First-principles data

Task: estimate the ωB97M-V//r²SCAN+rVV10 result for the reaction Ti* + 2 Ga(CH3)3(g) → [2 Ga in Ti's place, with 2 CH3 adsorbed]* + Ti(CH3)4(g) at a top Ti atom (originally bonded to 5 O) on (110) face of rutile TiO2 without adsorbates (1.15 nm² cell) (remark: not checked against measurements; a state may be metastable; sensitive to the slab's thickness; the new atom lies far from the old one's site).
Answer: reaction energy of the conversion 1.63 eV

Q: What does RPBE//r²SCAN+rVV10 give for the reaction Al* + BF3(g) → [1 B in Al's place]* + AlF3(g) at a top Al atom (originally bonded to 3 O) on bare amorphous Al2O3 surface (1.11 nm² cell) (remark: not checked against measurements; one patch of a glass that a learned potential made)?
A: The reaction energy of the conversion is -0.50 eV.

Q: What does HSE06-D3(BJ)//r²SCAN+rVV10 give for the reaction Zn* + BCl3(g) → [1 B in Zn's place, with 1 Cl adsorbed]* + ZnCl2(g) at a top Zn atom (originally bonded to 3 O) on bare wurtzite ZnO(10-10) (1.34 nm² cell) (remark: not checked against measurements)?
A: The reaction energy of the conversion is -3.02 eV.

Q: What does HSE06-D3(BJ)//r²SCAN+rVV10 give for the reaction In* + TiF4(g) → [1 Ti in In's place, with 1 F adsorbed]* + InF3(g) at a top In atom (originally bonded to 5 O) on bare bixbyite In2O3(111) (1.78 nm² cell) (remark: not checked against measurements)?
A: The reaction energy of the conversion is 1.45 eV.

Task: estimate the RPBE//r²SCAN+rVV10 result for the reaction Mg* + AlCl3(g) → [1 Al in Mg's place, with 1 Cl adsorbed]* + MgCl2(g) at a top Mg atom (originally bonded to 5 O) on clean (100) surface of MgO (1.41 nm² cell) (remark: not checked against measurements).
Answer: reaction energy of the conversion -0.44 eV

Task: estimate the RPBE//r²SCAN+rVV10 result for the reaction Hf* + TiCl4(g) → [1 Ti in Hf's place]* + HfCl4(g) at a top Hf atom (originally bonded to 6 O) on clean m-HfO2(-111) (1.31 nm² cell) (remark: not checked against measurements).
Answer: reaction energy of the conversion 0.41 eV

Q: What does ωB97M-V//r²SCAN+rVV10 give for the reaction Ga* + SnCl4(g) → [1 Sn in Ga's place, with 1 Cl adsorbed]* + GaCl3(g) at a top Ga atom (originally bonded to 3 O) on Ga2O3(010) (β phase, bare surface) (1.37 nm² cell) (remark: not checked against measurements; the surface is metastable, as it has a lower form)?
A: The reaction energy of the conversion is -0.65 eV.

Q: What does RPBE//r²SCAN+rVV10 give for the reaction Zr* + WF6(g) → [1 W in Zr's place, with 2 F adsorbed]* + ZrF4(g) at a top Zr atom (originally bonded to 6 O) on clean m-ZrO2(-111) (1.33 nm² cell) (remark: not checked against measurements)?
A: The reaction energy of the conversion is -1.61 eV.